DFT results

WTiMo2S8 in P-6m2 | HSE06+D3(BJ) | ΔH_f -1.1 eV/atom
rhombohedral Ga6Ru2Ca3Li in R3m | optB88-vdW (remark: doubtful: it includes the strain energy of another functional's geometry) | ΔH_f -0.4 eV/atom
orthorhombic ZnAuZr2 in Pmm2 | PET-OMat-S (machine-learned potential) | ΔH_f -0.4 eV/atom
Au2Cu3 in I4/mmm | AM05 (remark: doubtful: it includes the strain energy of another functional's geometry) | ΔH_f 0.0 eV/atom